Calculated properties

Task: estimate the r2SCAN+D4 result for Rb2K2BeAsP in R3m (-3% uniaxial strain along [11-20]) (remark: without LO-TO splitting).
Answer: top zone-centre optical mode 844 cm^-1

Q: What does DFT-PBEsol give for monoclinic Rb2YScSe4 in P2/m (+2.4% [001] uniaxial strain, lateral dimensions fixed)?
A: The strain energy is 3.669 meV/atom and the longitudinal stress in uniaxial tension (+) or compression (−) is 1.691 GPa.

Task: estimate the DFT-PBEsol result for rhombohedral Ba3P2O8 in R-3m (+2.25% [1-100]/[11-20] shear strain).
Answer: frequency of the lowest Γ-point optical mode (negative values denote imaginary frequencies) 56.86 cm^-1, average high-frequency dielectric constant 3.383 and directionally averaged long-wavelength refractive index 1.839
Experimentally, unstrained Ba3P2O8 (R-3m) has a refractive index of 1.514 (at 589 nm, least principal value).

Q: What does DFT-PBEsol give for tetragonal YZr5Al4 in P4/mmm (remark: doubtful: the average over energy may be far from the value at the Fermi level itself, and can even change the other way)?
A: The electronic DOS in a window of about ±0.2 eV centered on the Fermi energy is 0.886 states/eV per atom.

Task: estimate the DFT-PBEsol result for rhombohedral Bi2Ga2AlSb5 in R3m.
Answer: atomic volume 33.6 Å³ per atom

Task: estimate the r2SCAN+D3(BJ) result for ZrSe3 in P21/m.
Answer: shortest Zr–neighbor distance in the first coordination shell 2.732 Å and longest Zr bond length in the first coordination shell 2.884 Å

Task: estimate the rVV10 result for monoclinic SnGeSe4 in C2/m ((100) in-plane biaxial strain of +0.75%).
Answer: atomic volume 25.3 Å³ per atom

Q: What does Stillinger-Weber (force field) give for trigonal Cd5ZnSe4Te2 in P3m1?
A: The frequency of the lowest Γ-point optical mode (negative values denote imaginary frequencies) is 27.59 cm^-1.